scandium- and chlorine-doped TiO₂ of the α-PbO₂ type (1 Sc in place of titanium and 1 Cl in place of oxygen in 8 formula units), fully optimized lattice, most stable atomic arrangement found / HSE06 on r2SCAN+rVV10 geometries (remark: the same calculation in r2SCAN+rVV10 missed its lab check; these methods wrongly put other TiO2 phases below rutile; the α-PbO2-type cell's phonons weren't tested) / energy difference ΔE relative to the rutile structure: 59.1 meV per formula unit
anatase TiO₂ with 1 Ti replaced by Zr in a supercell of 16 formula units, unstressed / HSE06 on r2SCAN+rVV10 geometries (remark: the same calculation in r2SCAN+rVV10 missed its lab check; these methods wrongly put other TiO2 phases below rutile) / energy difference ΔE relative to the rutile structure: -95.0 meV per formula unit
Bi-doped, O-deficient anatase TiO₂ (2 Bi_Ti + 1 V_O in 16 f.u.), fully optimized lattice, most stable atomic arrangement found / DFT-LDA (remark: the same calculation in r2SCAN+rVV10 missed its lab check; the rutile cell can't hold a distortion that may lower it; the anatase cell is partly reconstructed; these methods wrongly put other TiO2 phases below rutile) / energy difference ΔE relative to the rutile structure: -28.1 meV per formula unit
TiO₂ (anatase) with mixed substitutional and interstitial Ga doping (3 in place of Ti and 1 interstitial per 12 f.u.), fully optimized lattice, most stable atomic arrangement found / GGA-PBEsol (remark: the same calculation in r2SCAN+rVV10 missed its lab check; the rutile cell can't hold a distortion that may lower it; these methods wrongly put other TiO2 phases below rutile) / energy difference ΔE relative to the rutile structure: -37.7 meV per formula unit
lanthanum- and chlorine-doped TiO₂ of the α-PbO₂ type (2 La in place of titanium and 2 Cl in place of oxygen in 8 formula units), fully optimized lattice, most stable atomic arrangement found / r2SCAN+rVV10 (remark: this method missed its lab check; the rutile cell is probably only metastable; the rutile cell is partly reconstructed; the α-PbO2-type cell is partly reconstructed; these methods wrongly put other TiO2 phases below rutile; the α-PbO2-type cell's phonons weren't tested) / energy difference ΔE relative to the rutile structure: -154.6 meV per formula unit
8-formula-unit anatase TiO₂ cell containing 1 Sc_Ti and 1 F_O, fully optimized lattice, most stable atomic arrangement found / r2SCAN+rVV10 (remark: this method missed its lab check; these methods wrongly put other TiO2 phases below rutile) / energy difference ΔE relative to the rutile structure: 18.6 meV per formula unit
Y-doped, O-deficient anatase TiO₂ (2 Y_Ti + 1 V_O in 16 f.u.), fully optimized lattice, most stable atomic arrangement found / GGA-PBEsol (remark: the same calculation in r2SCAN+rVV10 missed its lab check; the rutile cell is partly reconstructed; the rutile cell can't hold a distortion that may lower it; the anatase cell is probably only metastable; these methods wrongly put other TiO2 phases below rutile) / energy difference ΔE relative to the rutile structure: -46.9 meV per formula unit
α-PbO₂-like TiO₂ with 2 Ti → B and 1 O vacancy per 12-formula-unit cell, fully optimized lattice, most stable atomic arrangement found / GGA-PBEsol (remark: the same calculation in r2SCAN+rVV10 missed its lab check; the rutile cell is partly reconstructed; the rutile cell can't hold a distortion that may lower it; these methods wrongly put other TiO2 phases below rutile; the α-PbO2-type cell's phonons weren't tested) / energy difference ΔE relative to the rutile structure: 15.9 meV per formula unit
anatase TiO2 with 1 Be for Ti and 2 interstitial H in 16 formula units, lowest arrangement found, stress-free / DFT-LDA (remark: the same calculation in r2SCAN+rVV10 missed its lab check; the rutile cell is partly reconstructed; the rutile cell can't hold a distortion that may lower it; these methods wrongly put other TiO2 phases below rutile) / energy difference ΔE relative to the rutile structure: 2.2 meV per formula unit
phosphorus- and nitrogen-doped TiO₂ of the α-PbO₂ type (2 P in place of titanium and 2 N in place of oxygen in 8 formula units), fully optimized lattice, most stable atomic arrangement found / DFT-LDA (remark: the same calculation in r2SCAN+rVV10 missed its lab check; the rutile cell is partly reconstructed; the α-PbO2-type cell is probably only metastable; these methods wrongly put other TiO2 phases below rutile; the α-PbO2-type cell's phonons weren't tested) / energy difference ΔE relative to the rutile structure: 27.2 meV per formula unit
anatase TiO₂ co-doped with 2 Al and 2 Ta on Ti sites per 8 formula units, fully optimized lattice, most stable atomic arrangement found / HSE06 on r2SCAN+rVV10 geometries (remark: the same calculation in r2SCAN+rVV10 missed its lab check; these methods wrongly put other TiO2 phases below rutile) / energy difference ΔE relative to the rutile structure: -75.9 meV per formula unit
anatase TiO2 with 1 La for Ti and 1 interstitial H in 8 formula units, lowest arrangement found, stress-free / DFT-LDA (remark: the same calculation in r2SCAN+rVV10 missed its lab check; the rutile cell is partly reconstructed; these methods wrongly put other TiO2 phases below rutile) / energy difference ΔE relative to the rutile structure: -69.2 meV per formula unit
anatase TiO2 with 1 Mg for Ti and 2 Sb for Ti in 8 formula units, lowest arrangement found, stress-free / r2SCAN+rVV10 (remark: this method missed its lab check; these methods wrongly put other TiO2 phases below rutile) / energy difference ΔE relative to the rutile structure: 106.5 meV per formula unit
α-PbO₂-like TiO₂ with 1 Ti → Ba and 1 O vacancy per 8-formula-unit cell, fully optimized lattice, most stable atomic arrangement found / r2SCAN+rVV10 (remark: this method missed its lab check; the rutile cell is partly reconstructed; the α-PbO2-type cell is probably only metastable; the α-PbO2-type cell is partly reconstructed; these methods wrongly put other TiO2 phases below rutile; the α-PbO2-type cell's phonons weren't tested) / energy difference ΔE relative to the rutile structure: -87.0 meV per formula unit
α-PbO2-type TiO2 with 6 Hf for Ti in 8 formula units, one quasi-random cell, stress-free / HSE06 on r2SCAN+rVV10 geometries (remark: the same calculation in r2SCAN+rVV10 missed its lab check; these methods wrongly put other TiO2 phases below rutile; the α-PbO2-type cell's phonons weren't tested) / energy difference ΔE relative to the rutile structure: -44.4 meV per formula unit
Ca-doped, O-deficient anatase TiO₂ (1 Ca_Ti + 1 V_O in 8 f.u.), fully optimized lattice, most stable atomic arrangement found / HSE06 on r2SCAN+rVV10 geometries (remark: the same calculation in r2SCAN+rVV10 missed its lab check; the anatase cell is probably only metastable; these methods wrongly put other TiO2 phases below rutile) / energy difference ΔE relative to the rutile structure: -100.5 meV per formula unit
TiO₂ (α-PbO₂ prototype, 16 f.u.) with 1 Ca-for-Ti and 2 Ta-for-Ti substitutions, fully optimized lattice, most stable atomic arrangement found / GGA-PBEsol (remark: the same calculation in r2SCAN+rVV10 missed its lab check; the rutile cell can't hold a distortion that may lower it; these methods wrongly put other TiO2 phases below rutile; the α-PbO2-type cell's phonons weren't tested) / energy difference ΔE relative to the rutile structure: -35.3 meV per formula unit
anatase TiO₂ co-doped with 2 Y and 1 W on Ti sites per 8 formula units, fully optimized lattice, most stable atomic arrangement found / DFT-LDA (remark: the same calculation in r2SCAN+rVV10 missed its lab check; the anatase cell is partly reconstructed; these methods wrongly put other TiO2 phases below rutile) / energy difference ΔE relative to the rutile structure: -101.5 meV per formula unit
baddeleyite-type TiO2, stress-free / r2SCAN+rVV10 (remark: not checked against measurements; the baddeleyite-type cell is probably only metastable; these methods wrongly put other TiO2 phases below rutile; the baddeleyite-type cell's phonons weren't tested) / energy difference ΔE relative to the rutile structure: 54.9 meV per formula unit
brookite TiO2 with 4 Te for Ti in 8 formula units, one quasi-random cell, stress-free / GGA-PBEsol (remark: the same calculation in r2SCAN+rVV10 missed its lab check; functionals give different forms of the rutile cell; these methods wrongly put other TiO2 phases below rutile; the brookite cell's phonons weren't tested) / energy difference ΔE relative to the rutile structure: -143.1 meV per formula unit
brookite TiO₂ alloyed with Hf on the Ti sublattice (4 Hf per 8 formula units), single quasirandom configuration, fully relaxed at zero pressure / HSE06 on r2SCAN+rVV10 geometries (remark: the same calculation in r2SCAN+rVV10 missed its lab check; these methods wrongly put other TiO2 phases below rutile; the brookite cell's phonons weren't tested) / energy difference ΔE relative to the rutile structure: -43.4 meV per formula unit
8-formula-unit anatase TiO₂ cell containing 1 Sr_Ti and 2 F_O, fully optimized lattice, most stable atomic arrangement found / HSE06 on r2SCAN+rVV10 geometries (remark: the same calculation in r2SCAN+rVV10 missed its lab check; these methods wrongly put other TiO2 phases below rutile) / energy difference ΔE relative to the rutile structure: -159.4 meV per formula unit
TiO₂ in the α-PbO₂ structure with 4 Ti replaced by Ce in a cell of 8 formula units, single quasirandom configuration, fully relaxed at zero pressure / GGA-PBEsol (remark: the same calculation in r2SCAN+rVV10 missed its lab check; the rutile cell is partly reconstructed; the α-PbO2-type cell is probably only metastable; the α-PbO2-type cell is partly reconstructed; these methods wrongly put other TiO2 phases below rutile; the α-PbO2-type cell's phonons weren't tested) / energy difference ΔE relative to the rutile structure: -135.5 meV per formula unit
anatase TiO2 with 2 W for Ti and 1 Ti vacancy in 8 formula units, lowest arrangement found, stress-free / GGA-PBEsol (remark: the same calculation in r2SCAN+rVV10 missed its lab check; these methods wrongly put other TiO2 phases below rutile) / energy difference ΔE relative to the rutile structure: 4.1 meV per formula unit